DFT results

monoclinic Sc5PS5 (space group C2/m)
functional: DFT-r2SCAN
electrons per atom (filled shells, Sc 3d): 1.8
electrons per atom (filled shells, P 3p): 4.1
band centre from the Fermi level (filled shells, P 3p): -3.61 eV
electrons per atom (filled shells, S 3p): 4.8
band centre from the Fermi level (filled shells, S 3p): -4.50 eV

Cs4ZnO3 (space group P21/c)
functional: r2SCAN+rVV10
field gradient Vzz (Zn): 20.2 ×10²¹ V/m²
field gradient's asymmetry (Zn): 0.02
quadrupole coupling size (Zn): 59.7 MHz
highest NQR line (Zn): 17.9 MHz

MnCO3 (space group P2/c)
functional: r2SCAN+U shifted to the HSE06 gap
refractive index at long wavelengths: 1.73
electronic permittivity: 3.00
refractive index at 589 nm: 1.76
birefringence at long wavelengths: 0.219
birefringence at 589 nm: 0.233
Abbe number: 47
measured: MnCO3 (calcite type, R-3c): refractive index = 1.738 (geometric mean of ordinary (twice) and extraordinary indices); MnCO3 (rhodochrosite, R-3c): size of the birefringence = 0.22 (at 589 nm)

SrIn2Se2S2 (space group Cccm)
functional: r2SCAN+rVV10
shear modulus: 21.3 GPa
Young's modulus: 53.6 GPa
Poisson ratio: 0.26
density: 4.69 g/cm³
hydrostatic bulk modulus: 35.3 GPa
universal anisotropy index: 0.49

Pd8GaSn2 (space group Immm)
functional: DFT-r2SCAN
permittivity at 633 nm (ε1): -8.1
permittivity at 633 nm (ε2): 19

monoclinic Pt2Bi2Te (space group P2_1/m)
functional: r2SCAN+rVV10
interband ε2 (0.5 eV): 87
interband ε2 (0.75 eV): 62
interband ε2 (1 eV): 43
interband ε2 (1.25 eV): 29
interband ε2 (1.5 eV): 27
interband ε2 (2 eV): 23

orthorhombic La3RhO7 (space group Cmcm)
functional: DFT-r2SCAN
energy above hull: 23 meV/atom
cohesive energy: 6.19 eV/atom
density: 6.64 g/cm³

La3GaTe2 (space group Fddd)
functional: r2SCAN+rVV10
states at Fermi level with spin-orbit coupling: 0.29 per eV per atom